DFT results

crystal & symmetry & system & method & remark & result \\
\hline
gas-phase reaction Ru(tmm)(CO)2 + Si(OH)(CH3)(OSiH3)2 → RuH(OSi(CH3)(OSiH3)2)(tmm)(CO)2 & - & second reactant: a molecular model of a silanol beside a methyl; surface modeled: a low-k organosilicate; tmm: trimethylenemethane & ωB97M-V//ωB97X-D3(BJ) & not checked against measurements & 298 K activation enthalpy for the triplet channel measured from the separated-reactant asymptote 236.8 kJ mol⁻¹ \\
gas-phase reaction Y(vinyl)3 → Y(vinyl)2 + vinyl & - & - & a collision-limit estimate on CCSD(T)//PBE0-D3(BJ) & not checked against measurements & log10 of the upper-bound first-order rate constant (s⁻¹) in the high-pressure limit at 200 °C -18.9; log10 of the upper-bound first-order rate constant (s⁻¹) in the high-pressure limit at 300 °C -12.3; log10 of the upper-bound first-order rate constant (s⁻¹) in the high-pressure limit at 400 °C -7.6 \\
Al(CH2CHCH2)I adsorbed on Al/Rh-terminated RhAl(110) & - & - & rev-vdW-DF2 & - & total net Bader charge summed over the adsorbate atoms 0.50 e; adsorption-induced work function change at a coverage of one adsorbate per 1.01 nm² -0.70 eV; wavenumber of the stiffest harmonic adsorbate mode 3082 cm⁻¹ \\
D022 Al$_{3}$Ti & - & - & PBEsol + Boltzmann transport with electron-phonon scattering & the same calculation in r2SCAN missed its lab check & phonon-limited electrical resistivity along a at 295 K 9.50 μΩ·cm; electrical resistivity due to phonon scattering at 295 K, current along c 10.2 μΩ·cm; phonon-limited resistivity 3/Tr(σ) at 295 K 9.74 μΩ·cm; EMFP at 295 K (ρλ product / phonon-limited resistivity) 14.7 nm \\
low-density non-crystalline InGaZnO$_{4}$ (mass density 5.53 g/cm³) & - & H atom (neighbours Ga at 1.62 Å (which has 3 O), In at 2.10 Å (4 O); nearest O at 2.60 and 2.69 Å) at an O vacancy holding one H (charge 0; as H on metal; the missing O was bonded to 2 In and 1 Ga; nearest metals In at 1.9 Å, Ga at 2.0 Å, In at 2.2 Å, Zn at 3.9 Å and Zn at 3.9 Å) & HSE06 on r²SCAN geometries & a learned potential made the glass; this form is never the stable one in HSE06 & l = 0 component of the spin population in the atom's PAW augmentation sphere 0.021 electrons \\
antipolar Hf$_{0.5}$Zr$_{0.5}$O$_{2}$ (orthorhombic, Pbca, No. 61) with cation-site occupancies of 6.25% Al and 3.12% Ge and a compensating O-site vacancy fraction of 1.56% & - & unstressed, disorder represented by a single Zr$_{15}$Hf$_{14}$Al$_{2}$GeO$_{63}$ quasirandom cell & LDA & not checked against measurements & calculated bandgap energy (counting any defect levels) 3.54 eV \\
amorphous oxide with a metal composition of In:Ga:Zn = 2:1:1 & - & In atom (bonded to 4 O; to 5 O without the defect; 2.65 Å from the defect) at an O vacancy holding one H (charge +1; as H on metal; the missing O was bonded to 3 In and 1 Ga; nearest metals In at 2.0 Å, Ga at 2.0 Å, In at 2.7 Å, In at 3.3 Å and Ga at 3.6 Å) & r2SCAN & such values missed their lab check, which had only other elements; a learned potential made the glass & ¹¹⁵In nuclear quadrupole coupling constant (C_Q) 345 MHz; EFG tensor asymmetry 0.64 \\
Li4Ba3Sb4 & Immm & r2SCAN structure, axes a < b < c & PBEsol & without dispersion, so weakly bound layers or chains may lie too far apart; it has a gap, or nearly one, in some functional, so may be no metal & mean Fermi velocity v$_{F}$ 3.53 ×10⁵ m/s \\
the aqueous cleavage of the Si-O bond of Si(OH)2F-OSi(OH)3 (a cluster model of SiO2) by OH⁻ & - & no further explicit waters, etchant at 1 mol/L, associative path & ωB97M-V/SMD//B3LYP-D4 & this method missed its lab check; with so few waters the separated reactants lie too high, so the etchant seems too reactive & electronic part (gas phase) of the Gibbs activation barrier at 25 °C 43.1 kJ mol⁻¹; continuum solvation correction ΔΔG_solv to the free-energy barrier at 25 °C 1.3 kJ mol⁻¹; vibrational zero-point term in the activation Gibbs energy at T = 25 °C -4.6 kJ mol⁻¹; thermal enthalpy contribution to the Gibbs free energy of activation at 25 °C -0.1 kJ mol⁻¹; entropy correction (-TΔS) to the Gibbs activation energy at 25 °C -1.2 kJ mol⁻¹ \\
α-Ga2O3 & R-3c & Ge on Ga's site & HSE06 & this method missed its lab check & max. stable charge state q 1 e; lowest stable defect charge state 0.00 e \\
water attack on cluster-modeled AlN (Al(OH)$_{2}$(H$_{2}$O)-NHAl(OH)$_{2}$(H$_{2}$O)) with Al-N bond rupture in aqueous solution & - & hydrolysis in pure H₂O, 3 explicit waters in addition to the reactants & B3LYP-D4/C-PCM & this method missed its lab check; the metal has fewer neighbors than in many solids, so may react far more easily than its film; the metal may hold too few waters; ωB97M-V's barriers on metals are below measured ones; forms with a further bridge, which can be much lower, were left out & ΔG at 25 °C from the lower to the upper of the two points defining the ωB97M-V barrier 57.3 kJ mol⁻¹ \\
aqueous [Zr(NO2)(OH)3(H2O)2] & - & distorted octahedral, singlet, ligand bound by 1 O; ligand, in any protonation state: nitrite & ωB97M-V/SMD//B3LYP-D4 with no outer waters & - & orbital energy of the HOMO -9.771 eV; LUMO energy (may be a diffuse state) 0.618 eV; ΔE$_{solv}$ (continuum model) -167.3 kJ mol⁻¹; magnitude of the dipole moment 11.35 D \\